Computed values

compound, symmetry, system, method, remark, result, observed
MgIn2, P-62m, "(10-10) surface, 19.4 Å film", LDA, -, electronic density of states near the Fermi level (within about 0.2 eV) 0.506 states/eV per atom, -
triclinic Cu₁₀In₅B₅Se₁₈Br₂, "P1, No. 1", near configuration, PBEsol, -, pair interaction energy E_int (negative values indicate attraction) -0.741 eV, -
WPd5Cu4, P4/mmm, -, HSE06, -, computed bandgap 0.00 eV, -
B11 TiAg, -, "indium-for-silver substitution, 1 out of 16", vdW-DF2, -, substitutional energy 0.23 eV, -
tetragonal Ca₂AgCu₄As₃, "P4̄m2, No. 115", "neutral antisite copper on the arsenic sublattice (4-fold site), cell size N_atoms = 30", HSE06, -, electronic density of states near the Fermi level (within about 0.4 eV) 0.204 states/eV per atom, -
triclinic Sc₃AuO₆, "P1̄, No. 2", "neutral antisite gold on the scandium sublattice (6-fold site), 30-atom simulation cell, with respect to the elemental phases", r2SCAN+D3(BJ), -, formation energy E_f 10.26 eV, -
AgSbO3, C2/m, "As substituting for Sb, 1 in 6", r2SCAN+D4, -, computed width of the largest electronic gap close to EF 0.656 eV; computed energy separation between the highest filled and lowest empty states 0.656 eV, undoped AgSbO3 (phase not stated): band gap 2.3 eV
V-phase Sc₂AlSi₂, -, -, r2SCAN, -, V/N 17.4 Å³/atom, -
InGa3Al2Sb6, C2, "neutral Sb-on-Ga antisite (site 1 of 3), 36-atom cell", HSE06, -, computed energy separation between the highest filled and lowest empty states 0.152 eV, -
monoclinic Hf₂ZrSnS₈, "C2/m, No. 12", "ultrathin sheet, number of layers: 1", BEEF-vdW, -, E_vac − E_CBM 5.76 eV, -
simple hexagonal graphite (carbon), -, "neutral single vacancy, cell size N_atoms = 72", SCC-DFTB+LJ (tight binding), -, net spin magnetic moment per cell 2.068 Bohr magnetons; highest spin magnetic moment among all atomic sites 0.533 Bohr magnetons, -
A15 Ti₃Ir, "Pm3̄n, No. 223", "zinc-for-titanium substitution, 16.7% Zn substitution", r2SCAN-L, -, electronic density of states near the Fermi level (within about 0.4 eV) 1.074 states/eV per atom, -
cubic Sc₂Rh₆B, "Fm3̄m, No. 225", "neutral rhodium monovacancy, 36-atom simulation cell, with respect to the elemental phases", r2SCAN+SOC, doubtful: it includes the strain energy of another functional's geometry, formation energy E_f 2.18 eV, -
tetragonal TiW, "I4/mmm, No. 139", "tantalum-for-titanium substitution (14-fold site), 1 out of 16", PBEsol, -, electronic density of states near the Fermi level (within about 0.4 eV) 1.294 states/eV per atom, -
monoclinic AuIn₆Bi₂, "P2/m, No. 10", "(1 0 0) facet, 13.4 Å thick film", PBEsol, -, work function 4.12 eV, -
Hf5CuSb3, P63/mcm, "neutral Hf vacancy (7-fold site), 36-atom cell, from the pure elements", PBEsol, -, formation energy E_f 1.72 eV, -
Hg3Zn5FeSe9, P3, far pair, r2SCAN, "doubtful: the moment doesn't fit the electron count, so bands are partly filled on this k-mesh", net spin magnetic moment per cell 8.172 Bohr magnetons; highest spin magnetic moment among all atomic sites 3.512 Bohr magnetons, -
monoclinic Zn₂Hg₃STe₄, "Cm, No. 8", -, Stillinger-Weber (force field), -, V/N 29.3 Å³/atom, -
cubic MgRhPdZn, "F4̄3m, No. 216", "cadmium-for-magnesium substitution, 1 out of 8", HSE06, -, electronic density of states near the Fermi level (within about 0.4 eV) 0.206 states/eV per atom, -
tetragonal Sc₄RuCo, "I422, No. 97", "(1 0 0) facet, 6.3 Å thick film", PBEsol, -, work function 2.79 eV, -
Ti8Ta4Co3Ni, I4/mmm, -, EAM (force field), -, V/N 16.1 Å³/atom, -
cubic strontium nitride fluoride, "Fd3̄m, No. 227", "(0 0 1) facet, 13.2 Å thick film", HSE06, -, specific surface energy 0.49 J/m², -
orthorhombic La₂AgCu, "Pmn2₁, No. 31", "(1 0 0) facet, 9.4 Å thick film", BEEF-vdW, doubtful: it includes the strain energy of another functional's geometry, specific surface energy 0.90 J/m², -
Ca2SnS4, Ama2, "neutral Sn-on-Ca antisite (8-fold site), 28-atom cell", HSE06, -, computed width of the largest electronic gap close to EF 3.042 eV; computed energy separation between the highest filled and lowest empty states 3.042 eV, undoped Ca2SnS4 (orthorhombic): band gap 2.32 eV